DFT results

revTPSS gives Ga3AlP4 (No. 160) (+2.4% isotropic strain within the (0001) plane) an electron effective mass of 0.19 electron masses.
PBEsol gives Ga3ScO6 (No. 146) an electron effective mass of 0.31 electron masses.
PBEsol gives CsSnF3 (Pm-3m) an electron effective mass of 0.33 electron masses.
PBEsol gives InAlP2 (No. 115) (-3% strain along [001], no Poisson relaxation) (remark: doubtful) an electron effective mass of 0.32 electron masses.
revPBE+D3(BJ) predicts that Mg5ZnO6 (No. 12) (+0.75% isotropic strain within the (010) plane) has an electron effective mass of 0.32 electron masses.
rev-vdW-DF2 predicts that Ga2BP3 (No. 156) (remark: doubtful) has an electron effective mass of 0.40 electron masses.
LDA predicts that aluminium selenide (No. 167) has an electron effective mass of 0.10 electron masses.
rSCAN gives calcium bromide chloride (No. 10) (-1.2% isotropic strain within the (001) plane) an electron effective mass of 0.68 electron masses.
PBEsol predicts that InGa2Al3N6 (No. 8) has an electron effective mass of 0.23 electron masses.
SCAN predicts that alpha-cesium tin triiodide has an electron effective mass of 0.09 electron masses.
PBEsol gives AgNa3O2 (No. 166) an electron effective mass of 0.76 electron masses.
GFN1-xTB (tight binding) gives 4H-elemental silicon ((11-20) biaxial strain, ε_∥ = +3%, ε_⊥ = 0) an electron effective mass of 0.39 electron masses. As measured, unstrained Si (phase not stated) has an electron mass of 0.19 m_e (light electrons (smaller of two masses)).
PBEsol predicts that MgZn5Te6 (No. 25) has an electron effective mass of 0.10 electron masses.
optB88-vdW gives kalsilite (KAlSiO4) (No. 173) (-2% isotropic strain within the (11-20) plane) an electron effective mass of 0.49 electron masses.
revPBE predicts that Ga2AlP3 (No. 36) (remark: doubtful) has an electron effective mass of 0.33 electron masses.
PBEsol gives InGaS3 (No. 155) an electron effective mass of 0.07 electron masses.
PBEsol predicts that Zn5S3Se2 (R3m) has an electron effective mass of 0.14 electron masses.
revPBE predicts that RbAg3O2 (No. 164) has an electron effective mass of 1.33 electron masses.
PBE gives CaPbTi2O6 (No. 121) (remark: doubtful) an electron effective mass of 0.83 electron masses.
AM05 gives Sr2HfTiO6 (No. 123) (remark: doubtful) an electron effective mass of 0.64 electron masses.
PBEsol gives GeSi3O8 (P-4) (+2.4% biaxial strain in the (001) plane) an electron effective mass of 0.60 electron masses.
PBE+D3(BJ) predicts that SrH4O3 (No. 26) (-0.8% isotropic strain within the (100) plane) has an electron effective mass of 0.48 electron masses.
PBEsol predicts that perovskite potassium trifluorozincate (No. 221) (-0.75% uniaxial strain parallel to [001]) has an electron effective mass of 0.44 electron masses.
PBE+D3(BJ) predicts that Sn2SSe3 (No. 164) has an electron effective mass of 0.28 electron masses.
LDA gives SrMgBr4 (No. 166) an electron effective mass of 0.28 electron masses.
r2SCAN gives TiSiO4 (Pmn21) an electron effective mass of 1.24 electron masses.
LDA predicts that dicesium trisulfide (No. 36) has an electron effective mass of 0.60 electron masses.
LDA predicts that Ga6P4SbAs (Pm) (-2.4% biaxial strain in the (001) plane) has an electron effective mass of 0.18 electron masses.
PBE predicts that Zr2SnSiO8 (I-4m2) (-1% biaxial strain in the (001) plane) has an electron effective mass of 0.71 electron masses.
revTPSS predicts that Sn2GeSiO8 (I-4) (+1.6% biaxial strain in the (110) plane) has an electron effective mass of 0.20 electron masses.
PBEsol gives tungsten dinitride (No. 227) (+3% uniaxial strain parallel to [001]) an electron effective mass of 0.14 electron masses.
PBE gives InGaAl2O6 (No. 146) (+3% uniaxial strain parallel to [11-20]) an electron effective mass of 0.29 electron masses.